First-principles data

Compound & Space group & Case & experimental value & Method & Remark & Result \\
\hline
Be1 Mn1 Te2 & I$\bar{4}$2d & - & - & r²SCAN & not the ground state & hole conductivity effective mass (directional harmonic mean) 0.307 mₑ; maximum site-projected spin moment 4.416 Bohr magnetons \\
Lu1 O4 W1 & I4$_1$/a & - & - & optPBE-vdW & - & computed E$_{gap}$ 0.0 eV \\
C1 Ga2 Ge1 Ti4 & P$\bar{3}$m1 & - & - & PBEsol & - & V/N 15 Å³/atom \\
NpSe & Pm-3m & - & - & MACE-MPA-0 (machine-learned potential) & - & formation energy per atom -0.9 eV atom⁻¹ \\
MoO$_3$-II & P2$_1$/m & - & MoO3 (Pnma): refractive index 2.3 & HSE06 & - & absorption edge at α = 10 μm⁻¹ 4.329 eV; power reflection coefficient at 589 nm 17.35 %; real part of the complex refractive index at 589 nm 2.428; extinction coefficient at 589 nm 0.000; real part of the complex refractive index at 193 nm 1.841; extinction coefficient at 193 nm 1.786 \\
NiAg6 & R-3m & - & - & LDA & doubtful: it includes the strain energy of another functional's geometry & formation energy per atom 0.2 eV atom⁻¹ \\
Ni1 Pt1 Zr2 & Amm2 & - & - & PBEsol & - & computed E$_{gap}$ 0.0 eV \\
rhombohedral LaFeO$_3$ & - & uniaxial strain ∥ [11$\bar{2}$0]: +2% & - & LDA & doubtful: the cells may differ in a second way, such as a distortion that only some of them made, so their differences needn't come from the stated change & N(E) within ~0.2 eV of E$_F$ 0.474 states/eV per atom; electron spin polarization in an energy window around E$_F$ -48.41 % \\
Rh3 Sn4 & R$\bar{3}$m & - & - & SevenNet-l3i5 (machine-learned potential) & doubtful: the cell is unstable against strain in DFT & C$_{11}$ 121.8 GPa; C$_{12}$ 112.3 GPa; C$_{13}$ 75.56 GPa; C$_{33}$ 106.8 GPa; C$_{44}$ -1.73 GPa \\
Ge2 Ir1 Y1 & Cmcm & - & - & r²SCAN & - & V/N 19 Å³/atom \\
CHN & I4mm & - & - & LDA & - & formation energy per atom 0.3 eV atom⁻¹ \\
In1 Ir4 Tl1 U4 & P4/m & biaxial ε$_∥$ = +2.25%, (001) plane & - & PBEsol & - & total magnetic moment per atom 0.3 μB/atom \\
Li8 O8 Sn1 Zr1 & Amm2 & - & - & r²SCAN & - & effective mass of electrons 0.71 mₑ \\
C1 Cd1 Ni2 Ru1 & P4/mmm & - & - & HSE06 & - & C$_{33}$ 536.6 GPa; C$_{44}$ 98.70 GPa; Poisson's ratio (Voigt–Reuss–Hill average) 0.289; speed of sound (longitudinal, polycrystalline) 6.148 km/s; shear sound speed (polycrystalline) 3.351 km/s; Debye temperature Θ$_D$ from the average sound velocity 487.1 K \\
UPdGe & P-62m & - & - & PBEsol & - & N(E) within ~0.2 eV of E$_F$ 2.020 states/eV per atom; electron spin polarization in an energy window around E$_F$ 74.32 %; maximum site-projected spin moment 2.049 Bohr magnetons \\
S6 Se4 Sn3 Ta2 & P3m1 & external pressure of 1 GPa & - & HSE06 & - & computed E$_{gap}$ 0.0 eV \\
As3 B2 Ga2 Sb1 & P3m1 & biaxial ε$_∥$ = +2%, (10$\bar{1}$0) plane & - & HSE06 & - & N(E) within ~0.2 eV of E$_F$ 0.119 states/eV per atom; E$_{strain}$ 6.991 meV per atom; mean in-plane normal stress in the tension-positive convention 3.394 GPa \\
Ga2 N1 Sc6 & Fm$\bar{3}$m & - & - & HSE06 & - & compression modulus 86 GPa \\
PbHfSe3 & Pm-3m & - & - & SevenNet-0 (machine-learned potential) & - & speed of sound (longitudinal, polycrystalline) 3.643 km/s; shear sound speed (polycrystalline) 1.525 km/s; Debye temperature Θ$_D$ from the average sound velocity 169.2 K \\
Ga5 In1 Ni4 & Cm & - & - & PBEsol & - & formation energy per atom -0.4 eV atom⁻¹ \\
B3 Cs1 S5 & P1 & uniaxial strain ∥ [100]: -3% & - & optB88-vdW & - & computed E$_g$ (direct) 2.463 eV \\
Cd7S5SeTe & R3m & at 6 GPa & - & HSE06 & - & N(E) within ~0.4 eV of E$_F$ 0.064 states/eV per atom \\
Fe1 V4 Zn1 & P4/mmm & - & - & PBEsol & - & lowest q = 0 optical phonon frequency ν$_{opt}$ (minus sign if imaginary) 111.4 cm-1 \\
Hf4 S1 Te9 Zr1 & Cm & - & - & optB88-vdW & - & computed E$_{gap}$ 0.0 eV \\